r2SCAN gives substitutional Ni in hcp Zn (on 1 of 36 sublattice sites) (remark: doubtful) an energy of substitution of -0.48 eV.
PBE+D3(BJ) gives a 2D sheet of GeBi2I2 (space group R-3m, rhombohedral) (1 layer thick) (remark: doubtful) an electronic DOS in a window of about ±0.2 eV centered on the Fermi energy of 0.031 states/eV per atom.
PBE+U predicts that TiSiO4 (space group C2, monoclinic) has a cell volume per atom of 17.3 Å³/atom.
LDA gives HfTe2 (space group P-3m1) an electronic DOS in a window of about ±0.2 eV centered on the Fermi energy of 0.309 states/eV per atom and an average vF of 5.223 10⁵ m/s.